Simulation summary

crystal, symmetry, system, method, remark, segregation energy in a hexagonally stacked layer 1.1 Å from the fault centre towards the cation face [eV], relative defect energy ΔE at a cubic (k) site 1.7 Å from the fault mid-plane towards the anion-polar face [eV]
BAs (boron arsenide), "F4̄3m, cubic", "Sn_As at the (111) CTB, a rotation twin, charge -1, relative to its site in the bulk on the polar fault's lower-energy side", PBEsol on rescaled r2SCAN geometries (VASP), not checked against measurements; uncertain by about 0.005 eV from the potential step across the fault, -0.083, -0.008